DFT results

Task: estimate the r2SCAN+rVV10 result for the (0001) surface of beta-CuI (P-3m1, #164) (I termination above Cu).
Answer: E_surf 0.1 J/m²

Q: What does r2SCAN+rVV10 give for the (102) surface of S3Zr (P21/m, #11) (S termination above S, Zr, S, S, S and S)?
A: The E_surf is 0.4 J/m².

Q: What does r2SCAN+U give for the (11-20) surface of CuCrO2 (P63/mmc) (ending in CuCrO2 over CuCrO2)?
A: The E_surf is 1.6 J/m².

Q: What does DFT-r2SCAN give for the (101) surface of BiO2Pr2 (I4/mmm, #139) (a half-occupied layer of Bi termination above O)?
A: The E_surf is 0.8 J/m².

Task: estimate the DFT-r2SCAN result for the (010) surface of Ga3PdRu2 (Cmmm, #65) (Ga termination above Ru).
Answer: E_surf 1.7 J/m²

Task: estimate the r2SCAN+rVV10 result for the (100) surface of C2H3KS3 (P21/c, #14) (H termination above 2 H, C and 2 S).
Answer: E_surf 0.1 J/m²

Task: estimate the r2SCAN+rVV10 result for the (100) surface of Cd2SnAs4 (Pnma) (ending in As over Cd2SnAs).
Answer: E_surf 0.6 J/m²

Q: What does DFT-r2SCAN give for the (11-20) surface of InPSZn (R3m, #160) (InPSZn termination above InPSZn)?
A: The E_surf is 0.5 J/m².

Q: What does DFT-r2SCAN give for the (0001) surface of Al3Nb2Rh (P63/mmc, #194) (a half-occupied layer of Al termination above Nb)?
A: The E_surf is 2.5 J/m².

Q: What does DFT-r2SCAN give for the (100) surface of NNbO3Sr2 (Cmcm, #63) (O termination above Sr)?
A: The E_surf is 0.8 J/m².

Task: estimate the DFT-r2SCAN result for the (10-10) surface of ψ-Au3In2 (a half-occupied layer of Au termination above AuIn).
Answer: E_surf 0.8 J/m²

Q: What does DFT-r2SCAN give for the (01-1) surface of B-type Gd2O7Si2 (O termination above O and GdO)?
A: The E_surf is 1.2 J/m².

Task: estimate the r2SCAN+U+rVV10 result for the (10-10) surface of CsNiCl3 (P63/mmc) (ending in Cs over Cl).
Answer: E_surf 0.2 J/m²

Q: What does DFT-r2SCAN give for the (010) surface of Ba2CuTeO6 (P-1) (ending in Ba over O)?
A: The E_surf is 0.7 J/m².

Q: What does DFT-r2SCAN give for the (010) surface of Ag2AsNi2O6 (C2/m, #12) (AgNiO2 termination above AsO2)?
A: The E_surf is 0.8 J/m².

Task: estimate the r2SCAN+rVV10 result for the (001) surface of C10H8CoN2S2 (C2/c, #15) (H (out of CHS) termination above H, C, CS (out of CHS) and C).
Answer: E_surf 0.1 J/m²